With evGW0 from PBE, we obtain for Tl2BaF4 (space group I4/mmm) a minimum direct band gap (evGW0) of 6.10 eV.